Compound  Symmetry  Case  experiment  Method  Remark  Result
Si6Ge3CSn2  P1  +2% biaxial strain in the (010) plane  -  GGA-PBEsol  -  maximum distance from C to its first-shell neighbors 2.090 angstrom; lattice strain Δd/d0 of the (010) planes -1.470 %
HfTaN  Pmn21, no. 31  Pmn21-ordered, unlike-pair fraction 50%  -  GGA-PBEsol  -  average DOS within approximately ±0.4 eV of the Fermi level 0.313 states/eV per atom; relative energy vs. the Pm ordering with 50% heteroatomic pairs -18.27 meV atom⁻¹
B3P2As  I-4m2, no. 119  uniaxial strain ε = +0.5% along [100]  -  r2SCAN+D3(BJ)  -  volume per atom 12 Å³/atom
PbGeO4  Cmmm  -  -  r²SCAN  doubtful: it includes the strain energy of another functional's geometry  formation energy per atom -1.3 eV per atom
MgCdZnO3  P3m1, no. 156  -  -  GGA-PBEsol  -  isotropic shear modulus μ (Hill approximation) 28.81 GPa; Young's modulus (Voigt–Reuss–Hill average) 79.99 GPa; c11 164.7 GPa; c12 90.17 GPa; c13 87.62 GPa
TiGeSi2N4O2  P1  -1% uniaxial strain along [010]  -  HSEsol  -  theoretical lowest direct bandgap 4.104 eV
SrZrPd2P2  R3m  -  -  GGA-PBEsol  -  theoretical density 6.163 g/cm³; mean nearest-neighbour distance 2.577 angstrom; unit-cell parameter a 4.237 angstrom; c 23.58 angstrom; average first-shell bond length around the P site 2.567 angstrom
ilmenite-type ZnSiO3  -  -  ZnSiO3 (phase not stated): formation enthalpy = -1260 kJ/mol (298 K)  GGA-PBEsol  -  formation energy per atom -2.3 eV per atom